* HfZrS2Te2, 2D form: HISS conduction band minimum below the vacuum level 4.8 eV
* TeSeO4 [Pmc21]: mTASK median energy of optical excitations 8.260 eV
* Mn2Ga2Ge(10-10) surface [P-3m1], 10.6 Å film: PBEsol work function φ 4.5 eV
* 8H-SiC, indium incorporated on the silicon sublattice (site 3 of 4), 12.5% In: HSE06 calculated energy gap between occupied and unoccupied states 0.000 eV
* Co2VSi2 [I4/mmm]: HSE06 (remark: doubtful: the cells may be in different spin or electronic states, so their differences needn't come from the stated change) average volume per atom 12 Å3/atom
* Zr3NbC4 [Cmmm], neutral C vacancy (next to 1 Nb and 5 Zr), 32-atom cell: r2SCAN+SOC DOS near EF (about ±0.4 eV) 0.230 states/eV per atom
* BaSrTiRuO6 [F-43m]: r2SCAN+D3(BJ)-ATM net magnetization 0.2 μB/atom
* ZnAl2SeTe3 [P1]: PBEsol heat of formation -0.5 eV per atom
* CsLi2Sb [Pmmn]: HSE06 unit cell dimension a 4.800 Å, b-axis length 7.542 Å, length of lattice vector c 7.028 Å, ρ 3.506 g/cc, avg. NN distance rNN 3.002 Å, minimum nearest-neighbour distance 2.787 Å
* SnZnSe2 [P63mc], 2D form, 1 layer: r2SCAN+D3(BJ) (remark: doubtful) ionization potential (IP) 6.4 eV
* AuNiSb [F-43m], (110) surface, 6.4 Å film: r2SCAN+rVV10 calculated VBM–CBM gap 0.0 eV
* Ca4RhAu3 [R-3m]: r2SCAN+D3(BJ)+SOC (remark: doubtful: it includes the strain energy of another functional's geometry) heat of formation -0.7 eV per atom
* CdHg2STe2 [Imm2], (100) surface, 6.7 Å film: PBEsol conduction band minimum below the vacuum level 4.4 eV
* GaAl2Sb3 [P2], indium incorporated on the gallium sublattice, 1 in 4: HSE06 calculated widest DOS gap near the Fermi level EF 1.247 eV, calculated energy gap between occupied and unoccupied states 1.247 eV
* Hf4C3N, slab cut parallel to the (110) plane, about 11 Å thick ({100} on the underlying cubic axes), with Si for the outermost C: PBEsol DOS near EF (about ±0.2 eV) 0.273 states/eV per atom
* Zn6S5Te(100) surface [C2], 11.6 Å film: vdW-DF3-opt2 ionization potential (IP) 5.8 eV